DFT results

According to G₀W₀@r²SCAN, monoclinic Sc(C2H3O3N2)(OH)F (P2_1, monoclinic) (start: r²SCAN) has a min. Eg^dir (G0W0, r2SCAN start) of 8.10 eV and a G₀W₀/r²SCAN gap difference Eg(direct) − Eg(fundamental) of 0.00 eV.

According to G₀W₀@r²SCAN, rhombohedral Al4ZnON4 (R3m, rhombohedral) has a min. Eg^dir (G0W0, r2SCAN start) of 3.51 eV and a G₀W₀/r²SCAN gap difference Eg(direct) − Eg(fundamental) of 0.00 eV.